DFT results

A random solid solution of (Sr<sub>0.35</sub>Ca<sub>0.65</sub>)<sub>2</sub>CuO<sub>3</sub> (space group Immm) was studied in r2SCAN, where its volume equals 13.1 Å³ per atom.
A random solid solution of Cu<sub>0.625</sub>Ag<sub>0.375</sub>AlTe<sub>2</sub> (space group I-42d) was studied in r²SCAN+rVV10, where its volume equals 28.2 Å³ per atom.
A random alloy of Zr0.625Sn0.375O2 (space group Pbcn) was studied in r2SCAN, where its volume equals 12.2 Å³ per atom.
A random solid solution of BaSn<sub>0.7</sub>Zr<sub>0.3</sub>(PO<sub>4</sub>)<sub>2</sub> (space group C2/m) was studied in r2SCAN, where its volume equals 14.4 Å³ per atom.